Compound & Space group & Case & Theory & Remark & Result \\
\hline
Si-I & - & Se-Ni pair ($\mathrm{Se_{Si}}$–$\mathrm{Ni_{i}}$), charge +2, atom: Si with 3 Si at 2.35 Å and 1 Se at 2.49 Å, 2.5 Å from the defect & r2SCAN ΔSCF & such values missed their lab check; one k-point can split like atoms by about 0.3 eV; the frozen core may make Si's shifts 10 to 20% too large & initial-state part of the Si 2p shift (relative to the perfect crystal) 1.43 eV \\
p(2×2) asymmetric-dimer reconstruction of clean Ge(100) & - & Al atom (bonded to 3 Cl, and to Ge of the surface) of intact adsorbed AlCl3, adsorbed at an areal density of 0.78/nm² & r2SCAN+rVV10 & - & shortest bond length Al-Cl 2.10 Å; longest bond length Al-Cl 2.29 Å; bond length Al-Ge (to the surface) 2.49 Å; height above the adsorbate-free surface's top heavy atom 1.7 Å \\
zircon (ZrSiO$_4$) & - & vacancy-H pair ($\mathrm{V_{Zr}}$–$\mathrm{H_{i}}$), charge -1, atom: O with 1 O at 1.49 Å, 1 Si at 1.71 Å and 1 Zr at 2.39 Å, 2.3 Å from the defect & r2SCAN ΔSCF & such values missed their lab check & initial-state part of the O 1s shift (relative to the perfect crystal) 2.28 eV \\
the gas-phase dissociative ionization e⁻ + HfCp(OMe) → Hf(OMe) + Cp⁺ + 2 e⁻ & - & - & CCSD(T)//ωB97X-D3(BJ) & not checked against measurements & thermochemical threshold energy at 0 K 12.67 eV \\
cubic diamond (C) & - & Li at a substitutional site ($\mathrm{Li_{C}}$), overall spin moment 2 μB when the defect charge is +1, 3 μB when it is 0 & DD-r2SCAN & the spin is unsure; such values missed their lab check & relaxation energy (charge +1, from the geometry of charge 0) 0.16 eV; Huang Rhys factor (charge +1, from the geometry of charge 0) 4.8; effective phonon energy (charge +1, along the +1/0 configuration coordinate) 35 meV; relaxation energy (charge 0, from the geometry of charge +1) 0.33 eV; Huang Rhys factor (charge 0, from the geometry of charge +1) 4.7; effective phonon energy (charge 0, along the +1/0 configuration coordinate) 70 meV \\
MgZnO2 & Pmc21 & Na on Zn's site, an ordered alloy & DD-RSH-CAM & the host's gap may be too wide; this method missed its lab check & transition level above valence band (+1/0) 1.56 eV; transition level below conduction band (+1/0) 4.17 eV; transition level above valence band (0/-1) 2.20 eV; transition level below conduction band (0/-1) 3.53 eV \\
polar orthorhombic (Pca21) ZrO$_2$ with Tm on 6.25% of the cation sites and compensating vacancies on 1.56% of the O sites & - & stress-free, single Zr$_{30}$Tm$_2$O$_{63}$ special quasirandom structure, collective polarization reversal through the Pbcm intermediate with oxygen crossing the cation planes & r2SCAN+rVV10 & 4f levels left out & volume per cation site (at the transition state) 33.37 Å³; calculated band gap (at the transition state) 3.53 eV \\
a-InGaZnO (In:Ga:Zn = 2:1:3) & - & In atom (neighbours O at 2.10, 2.11, 2.15, 2.29 and 2.42 Å; H at 1.90 Å; nearest metal In at 3.15 Å; 1.9 Å from the defect) at an O vacancy holding two H (charge 0; as two H on metals; the missing O was bonded to 2 In and 2 Zn; nearest metals In at 2.2 Å, In at 2.2 Å, Zn at 2.4 Å, Zn at 3.1 Å and Zn at 3.1 Å) & r2SCAN ΔSCF & not checked against measurements; a learned potential made the glass & core-level In 3d binding-energy shift (relative to its element's mean in the defect-free film) -0.34 eV \\